Formula; Symmetry; Case; Theory; Result
monoclinic AgP3Se6; No. 5; p-type transport; HSE06 + SOC; "Seebeck coefficient at 600 K (doping 1e+18 per cm³) 544 μV/K; Seebeck coefficient at 600 K (doping 1e+19 per cm³) 348 μV/K; Seebeck coefficient at 600 K (doping 1e+20 per cm³) 170 μV/K; Seebeck coefficient at 600 K (doping 1e+21 per cm³) 62 μV/K"
monoclinic AsTeSe3; No. 11; conduction-band electrons; HSE06 + SOC; "Seebeck coefficient at 600 K (doping 1e+18 per cm³) 4 μV/K; Seebeck coefficient at 600 K (doping 1e+19 per cm³) 4 μV/K; Seebeck coefficient at 600 K (doping 1e+20 per cm³) 5 μV/K; Seebeck coefficient at 600 K (doping 1e+21 per cm³) 8 μV/K"
orthorhombic Ca3SiO; No. 74; p-type transport; HSE06 + SOC; "Seebeck coefficient at 600 K (doping 1e+18 per cm³) 502 μV/K; Seebeck coefficient at 600 K (doping 1e+19 per cm³) 314 μV/K; Seebeck coefficient at 600 K (doping 1e+20 per cm³) 142 μV/K; Seebeck coefficient at 600 K (doping 1e+21 per cm³) 46 μV/K"
monoclinic TiCaGeO5; No. 15; conduction-band electrons; r2SCAN + SOC; "Seebeck coefficient at 600 K (doping 1e+18 per cm³) -657 μV/K; Seebeck coefficient at 600 K (doping 1e+19 per cm³) -460 μV/K; Seebeck coefficient at 600 K (doping 1e+20 per cm³) -272 μV/K; Seebeck coefficient at 600 K (doping 1e+21 per cm³) -135 μV/K"
wollastonite-1A (monocalcium silicate); -; conduction-band electrons; HSE06 + SOC; "Seebeck coefficient at 600 K (doping 1e+18 per cm³) -492 μV/K; Seebeck coefficient at 600 K (doping 1e+19 per cm³) -296 μV/K; Seebeck coefficient at 600 K (doping 1e+20 per cm³) -122 μV/K"
orthorhombic-I HfO2; Pbca; holes; r2SCAN + SOC; "Seebeck coefficient at 600 K (doping 1e+18 per cm³) 812 μV/K; Seebeck coefficient at 600 K (doping 1e+19 per cm³) 614 μV/K; Seebeck coefficient at 600 K (doping 1e+20 per cm³) 417 μV/K; Seebeck coefficient at 600 K (doping 1e+21 per cm³) 227 μV/K"
monoclinic scandium orthotantalate; No. 14; p-type transport; HSE06 + SOC; "Seebeck coefficient at 600 K (doping 1e+18 per cm³) 686 μV/K; Seebeck coefficient at 600 K (doping 1e+19 per cm³) 488 μV/K; Seebeck coefficient at 600 K (doping 1e+20 per cm³) 293 μV/K; Seebeck coefficient at 600 K (doping 1e+21 per cm³) 122 μV/K"
monoclinic MgBa2B2S6; No. 12; conduction-band electrons; HSE06 + SOC; "Seebeck coefficient at 600 K (doping 1e+18 per cm³) -610 μV/K; Seebeck coefficient at 600 K (doping 1e+19 per cm³) -412 μV/K; Seebeck coefficient at 600 K (doping 1e+20 per cm³) -218 μV/K; Seebeck coefficient at 600 K (doping 1e+21 per cm³) -59 μV/K"